DFT results

| Crystal | Symmetry | System | Functional | Remark | Result |
|---|---|---|---|---|---|
| La2Pd4AgGa3 | P-4m2, tetragonal | - | HSE06 | doubtful: the k-mesh, or the interpolation on it, may be too coarse | N(E) within ~0.4 eV of E_F 0.449 states/eV per atom |
| Nb2CuZn3(10-10) | P63/mmc, hexagonal | slab thickness = 4.3 Å | r2SCAN | - | N(E) within ~0.2 eV of E_F 0.621 states/eV per atom |
| Hf5Si3 | P63/mcm, hexagonal | Zn on the Si site, substitution level 1/12 | r2SCAN | - | ΔE_sub 1.53 eV |
| Sb8Se3 | C2/m, monoclinic | - | HSEsol | - | theoretical band gap 0.00 eV |
| TaWMo2Se8 | Cm, monoclinic | neutral Mo self-interstitial, supercell of 24 atoms | OFR2 | doubtful: the cells may differ in a second way, such as a distortion that only some of them made, so their differences needn't come from the stated change | N(E) within ~0.4 eV of E_F 0.257 states/eV per atom |
| RbAgH2Br4 | I222 | (010) surface, 8.1 Å film | HSE06 | - | VBM depth below vacuum 7.04 eV |
| Ti2RuCoSi2 | Pmn21, orthorhombic | - | HISS | - | theoretical band gap 0.00 eV |
| Na2ZnPH | P21/m | (100) surface, 17.9 Å film | r2SCAN+rVV10 | - | theoretical E_g^dir 1.342 eV |
| Cs2Sr2AsBi | P4mm | neutral As vacancy, 24-atom cell, from the pure elements | HSE06 | - | formation enthalpy 3.80 eV |
| Y6PdCu5 | Cmmm | (010) surface, 21.8 Å film | r2SCAN | - | N(E) within ~0.2 eV of E_F 0.685 states/eV per atom |
| TaIr(100) | Pmma, orthorhombic | slab thickness = 20.6 Å | mBEEF | - | E_vac − E_F 4.47 eV |
| Ta3Ru | Fm-3m, cubic | - | r2SCAN | - | N(E) within ~0.4 eV of E_F 0.626 states/eV per atom |